Computed values

- FeCoLa2O6 (Fm-3m, #225): r2SCAN + spin-orbit coupling magnetocrystalline anisotropy coefficient -0.082 MJ/m³, magneto-crystalline anisotropy energy E_MCA -0.059 meV per magnetic atom